When the (11-20) facet of Pd1 S2 V1 [P-6m2] (thickness t = 9.2 Å) is calculated with LDA, the D(E) averaged from about 0.2 eV below to about 0.2 eV above EF is 0.585 states/eV per atom.

We ran PBEsol on neutral interstitial Xe in F8 Ni1 Y2 [C2/m] (cell size N_atoms = 33) and found that its total magnetic moment per cell is 6 Bohr magnetons and its maximum site-projected spin moment is 1.682 Bohr magnetons.

When As1 Ba4 Hg2 P3 [Cm] is calculated with PBEsol, the volume per atom is 29.8 Å^3/atom.

We ran r2SCAN on Ga4 La2 Mg1 Rh3 [P-4m2] and found that its D(E) averaged from about 0.4 eV below to about 0.4 eV above EF is 0.682 states/eV per atom.

When inverse perovskite La3InN is calculated with LDA, the D(E) averaged from about 0.4 eV below to about 0.4 eV above EF is 0.575 states/eV per atom.

When the (101) facet of Ba8 Ca1 [I4/mmm] (thickness t = 11.2 Å) is calculated with LDA, the calculated bandgap is 0.00 eV.

When neutral interstitial O in Ni3 Sb1 [Pm-3n] (32-atom supercell, Sb-rich conditions) is calculated with HSE06 (remark: doubtful: it includes the strain energy of another functional's geometry), the formation energy is -0.30 eV.

We ran PBEsol on MoPtNi2 [I4/mmm] and found that its D(E) averaged from about 0.4 eV below to about 0.4 eV above EF is 0.852 states/eV per atom.

When hexagonal U2N3 is calculated with PBEsol, the D(E) averaged from about 0.2 eV below to about 0.2 eV above EF is 1.004 states/eV per atom, the spin polarisation in the vicinity of the Fermi level is 72.70 % and the maximum site-projected spin moment is 1.107 Bohr magnetons.

We ran PET-OMat-S (machine-learned potential) on the neutral C vacancy in C2 Ge2 Si3 Sn1 [Fmm2] (32-atom cell, chemical potentials of the pure elements) and found that its formation energy is 0.34 eV.

When the (100) surface of KH2MnPO5 [Pmn21] (5.7 Å film) is calculated with HSE06 (remark: not the ground state), the calculated bandgap is 4.17 eV.

We ran r2SCAN on an As substitutional on Se in a sheet of Ga1 Se1 (sublattice concentration 1/18) and found that its total magnetic moment per cell is 1 Bohr magnetons and its maximum site-projected spin moment is 0.243 Bohr magnetons.

When the neutral Mo vacancy (site 1 of 2) in ordered W0.2Mo0.8N [P-6m2] (40-atom cell, chemical potentials of the pure elements) is calculated with PBEsol, the formation energy is -0.01 eV.

When a sheet of SnTeS4 is calculated with PBEsol, the valence band maximum below the vacuum level is 5.93 eV.

We ran HSE06 on the (100) facet of Au1 Pt1 [P4/nmm] (thickness t = 11.2 Å) (remark: doubtful: it includes the strain energy of another functional's geometry) and found that its surface energy σ is 1.39 J/m^2.

We ran r2SCAN+rVV10 on Ca3 O6 Ru1 [R-3] and found that its maximum site-projected spin moment is 1.306 Bohr magnetons.